formula & symmetry & system & functional & remark & result \\
\hline
Hf & P63/mmc & in shear on (0001) along [2-1-10], other stresses relaxed & DFT-r2SCAN & - & small-strain shear modulus 62 GPa \\
non-crystalline InGaZnO4 & - & reaction In-O + H2S → In-SH + H-O of one molecule with one In-O bond, at one 2.12 Å bond picked as typical, with the attacked In bonded to 5 O, and the leaving O to 4 In at angles of 90°, 99° and 117° to the bond, with the molecule beside it, before it reacts & r²SCAN+rVV10 & a learned potential made the glass; other bonds change too & In(attacked)–O(leaving) distance 2.13 Å; interatomic distance from the attacked In center to the S of the reacting molecule 3.25 Å; distance between the attacking molecule's sulfur and the transferring hydrogen 1.36 Å; distance of the transferred hydrogen atom from the leaving oxygen atom 2.63 Å \\
reactant complex (RC) for the ligand-exchange reaction Ta(CH3)3Cl2 + GeH4 → TaH(CH3)3Cl + GeH3Cl in the gas phase & - & singlet spin state & ωB97X-D3(BJ) & - & length of the Ta–Cl bond that is cleaved in the reaction 2.33 Å; Ta–Cl Mayer BO (bond cleaved in the reaction) 1.12; length of the Ge–H bond that is cleaved in the reaction 1.54 Å; Ge–H Mayer BO (bond cleaved in the reaction) 0.93; r_Ta–H (bond formed during the reaction) 3.26 Å; Mayer bond index of the Ta-H bond that the reaction creates 0.04 \\
W & No. 223 & vacancy-assisted Na migration, occupying the W lattice site, associated with a missing W atom & optB86b-vdW on r²SCAN geometries & the same calculation in r2SCAN missed its lab check on differences between solutes & activation energy of diffusion with equilibrium vacancies 5.83 eV; diffusion activation energy at constant vacancy concentration 2.23 eV \\
AlH(CH3) adsorbed on Al/Sc-terminated Al3Sc(111) precovered with 8.6 Cl per nm² & - & 1.16 nm² cell & optB88-vdW//rev-vdW-DF2 & the same calculation in rev-vdW-DF2 missed its lab check on clean surfaces; an adsorbed state may be short-lived & ΔE_form with Al(s) and CH4(g) as reference states -0.28 eV \\
alpha-Al2O3 & R-3c & C on Al's site next to La on Al's site, charge 0, spin 1/2, about C1 symmetry, nucleus: O with 1 C at 1.34 Å, 2 Al at 1.90 to 2.10 Å and 1 La at 2.19 Å, 1.34 Å from the atom with the most spin & DD-PBE0 on HSE06 geometries & - & Fermi contact hyperfine coupling a_iso of ¹⁷O -37.4 MHz; ¹⁷O anisotropic hfi parameter (A∥ − a)/2 -13.6 MHz; ¹⁷O quadrupolar coupling constant CQ -8.54 MHz; local spin population from Voronoi analysis 0.068 electrons \\
Ni(NO) adsorbed on the (100) facet of NiAl with Al as the terminating layer & - & - & rev-vdW-DF2 & this method missed its lab check; some starts fell apart, so it may be short-lived & formation energy referenced to solid Ni and gas-phase NH3, H2O and H2 1.31 eV \\
chlorinated monoclinic HfO2(-111), with 9.2 Cl per nm² & - & ligand transfer Cl* + Hdmae → dmae* + HCl (dmae = 2-dimethylaminoethoxide), which hands dmae to a top Hf atom (originally bonded to 4 O and 3 Cl), 1.31 nm² cell & RPBE//r²SCAN+rVV10 & r2SCAN+rVV10 missed its lab check on barriers; a far lower form of the product probably exists; a lower path may exist; includes the strain of a crowded layer & reverse reaction barrier with the products still adsorbed 0.69 eV \\
reaction ZrCpCl3(g) + 11/2 SiHCl3(g) + 5/2 H2(g) → ZrSi2(s) + 7/2 SiCl4(g) + 5/2 C2H4(g) + 11/2 HCl(g) & - & - & RPBE//rev-vdW-DF2 & this method missed its lab check, putting depositions too far uphill & reaction energy without zero-point or thermal corrections 5.10 eV; reaction Gibbs energy at 200 °C with all gaseous species at partial pressures of 1 bar 3.83 eV; reaction Gibbs energy at 300 °C with all gaseous species at partial pressures of 1 bar 3.52 eV; reaction Gibbs energy at 400 °C with all gaseous species at partial pressures of 1 bar 3.22 eV \\
parallel-plate capacitor of wurtzite-type Al0.67Sc0.33N(0001) with both Pt(111) plates grounded & - & t = 8 cation planes, chain-ordered alloy with zigzag chains of the less abundant cation, fcc Pt lattice-matched to the film by strain, abrupt single-domain model, 1 ML Al replacing the outermost electrode plane at the top interface, P away from the top interface & r²SCAN+rVV10 & not checked against measurements; an electrode reconstructed & out-of-plane polarization ratio P_mid-film/P_bulk 101 % \\
dissociation of adsorbed SiCl4 into adsorbed SiCl3 and adsorbed Cl on the Si-terminated (111) surface of CoSi2 precovered with 3.4 ethylcyclopentadienyl (EtCp) per nm² & - & lateral cell area: 1.49 nm² & r²SCAN+rVV10//rev-vdW-DF2 & the same calculation in rev-vdW-DF2 missed its lab check on clean surfaces' barriers; the layer has a lower arrangement that the search missed; the barrier may be too low, as DFT didn't follow the whole path & forward activation barrier from the adsorbed reactant 1.94 eV; TS energy vs. gas-phase reactant 1.55 eV \\
O vacancy in the near-interface region of crystalline monoclinic ZrO2(001) on amorphous SiO2 & - & 6.2 Å into the amorphous SiO2 from interface 2, at a site bonded to 2 Si, Fermi level at the VBM of monoclinic ZrO2, against O2 molecules & DFT-r2SCAN & one site in one model; not checked against measurements & defect formation energy E_f for q = 0 5.76 eV \\
Ta(110) (clean surface) & - & ordered monolayer of the phosphonic acid C7H9O3P (R-PO(OH)2 → RPO3H* + ½ H2, R = benzyl), 3.72 × 10¹⁴ molecules/cm², 2 per cell & optB88-vdW on rev-vdW-DF2 geometries & this kind of calculation missed its lab check; such changes were mostly too negative; noisy by about 0.05 eV & ΔΦ -2.19 eV \\
amorphous indium gallium zinc oxide with an atomic ratio of In:Ga:Zn = 2:3:1 & - & O atom (neighbours Ga at 1.92 Å (which has 4 O), Ga at 1.93 Å (4 O), Zn at 2.22 Å (4 O), Zn at 2.25 Å (4 O); 1.72 Å from the defect) at an O vacancy (charge +2; the missing O was bonded to 2 Ga and 1 Zn; nearest metals Ga at 2.0 Å, Zn at 2.1 Å, Zn at 2.7 Å, Ga at 3.2 Å and Ga at 3.2 Å) & LAK with a full core hole on r²SCAN geometries & such values missed their lab check; a learned potential made the glass; includes a lasting rearrangement of the glass & change in oxygen K-edge X-ray absorption onset energy from that of the same atom without the defect 0.37 eV; ΔE_centroid (O K-edge XAS, relative to the same atom without the defect) -0.20 eV \\
HfZrO4 & No. 7 & W-on-Hf substitution complexed with a Hf-site vacancy, polar orthorhombic phase, Hf and Zr in alternate (001) planes, charge -1, spin 1/2, about C1 symmetry, nucleus: Zr with 7 O at 2.01 to 2.28 Å, 2.15 Å from the atom with the most spin & DD-PBE0 on HSE06 geometries & this charge is never the stable one & quadrupole interaction constant eQV_zz/h for zirconium-91 -17.7 MHz; local spin population from Voronoi analysis -0.010 electrons \\
amorphous In-Ga mixed oxide with a molar In-to-Ga ratio of 3:1 & - & O atom (bonded to 3 In at 2.01 to 2.05 Å), defect-free quenched configuration #5 & r²SCAN with semicore states & such values missed their lab check; a learned potential made the glass & ¹⁷O QCC (C_Q) 4.99 MHz \\
amorphous Ga-Zn mixed oxide with a molar Ga-to-Zn ratio of 1:2 & - & Zn atom (bonded to 3 O; to 4 O without the defect; 1.54 Å from the defect) at an O vacancy (charge 0; the missing O was bonded to 2 Ga and 2 Zn; nearest metals Ga at 1.5 Å, Zn at 1.5 Å, Ga at 1.9 Å, Zn at 2.9 Å and Ga at 3.5 Å) & HSE06 on r²SCAN geometries & such values missed their lab check; a learned potential made the glass & ⁶⁷Zn C_Q -11.7 MHz \\
unsupported (110) slab of rutile TiO2 (space group P42/mnm) containing 6 cation layers & - & 2×1 cell with bare faces: 1 Y substituted for Ti, 1 H_i, 38 Å² cell, dopant layer = 2nd cation layer from the surface & r²SCAN on r²SCAN+rVV10 geometries & not checked against measurements & solution energy (taking up bixbyite Y2O3 and H2O and giving off rutile TiO2) 0.626 eV per Y; doping-induced shift of the dopant-side vacuum level relative to the far-side vacuum level 0.20 eV \\
gaseous Si(OtBu)3 & - & name: tris(tert-butoxo)silicon & binary-encounter-Bethe (BEB) theory on G0W0 levels//ωB97X-D3(BJ) & not checked against measurements & electron impact energy at maximum σ_ion 76 eV \\
amorphous In-Ga oxide (In:Ga = 1:5) & - & In atom (neighbours O at 2.14, 2.16, 2.18, 2.18, 2.21 and 2.37 Å; nearest metal Ga at 2.97 Å; 3.99 Å from the defect) at an O vacancy (charge +2; the missing O was bonded to 3 Ga; nearest metals Ga at 1.4 Å, Ga at 2.2 Å, Ga at 2.4 Å, Ga at 3.4 Å and Ga at 3.5 Å) & r²SCAN ΔSCF & not checked against measurements; a learned potential made the glass; the structure isn't a minimum in HSE06; includes a lasting rearrangement of the glass; without the cell's charged background, about 0.2 eV higher per unit of positive charge & ΔEB(In 3d) with respect to the pristine-film In average 0.10 eV \\
reaction H2* → 2 H* on Si-terminated PtSi(011) (axes b < a < c) precovered with 5.1 CH3 per nm² & - & lateral cell area: 1.58 nm² & rev-vdW-DF2 & this method missed its lab check on clean surfaces' barriers & forward activation barrier from the adsorbed reactant 0.77 eV; Ea,rev (from separately adsorbed products) 0.63 eV; TS energy vs. gas-phase reactant 0.72 eV; ΔETS relative to the clean surface (gas-phase reference for both) 0.35 eV \\
H3PO4-mediated Si–O cleavage of SiF3-OGe(OH)3 in water (cluster model for the oxide of SiGe) & - & 3 additional explicit water molecules, 1 M etchant, associative mechanism & LC-ωPBE-D3(BJ)/SMD//B3LYP-D4 & this method missed its lab check & first transition-state free energy referenced to the reactants at infinite separation (silicon–oxygen bond formation, 25 °C) 15.7 kJ/mol; Gibbs free energy of the first intermediate (adduct) relative to the separated reactants at 25 °C -6.6 kJ/mol \\
Si(100)-(2×1) with H-Si-Si-H surface dimers & - & reaction Si-H* + CoCp2 → Si-Co(C5H5)* + CpH (ligand exchange on a hydrogen-ended surface), lateral cell area of 1.18 nm² & HSE06-D3(BJ)//r²SCAN+rVV10 & not checked against measurements; a spin crossing wasn't calculated; its electronic state is in doubt & activation barrier, largest rise from a minimum to a saddle 1.19 eV; ΔETS with reactants at infinite separation as reference 0.60 eV; reverse reaction barrier, largest minimum-to-saddle-point rise 0.32 eV \\
ZrF3 at Al-terminated ZrAl3(110) (D0₂₃ phase) & - & - & RPBE//rev-vdW-DF2 & the same calculation in rev-vdW-DF2 missed its lab check & adsorption energy ΔE_ads (exothermic negative) -1.93 eV; formation energy relative to Zr(s), HF(g) and H2(g) -5.40 eV \\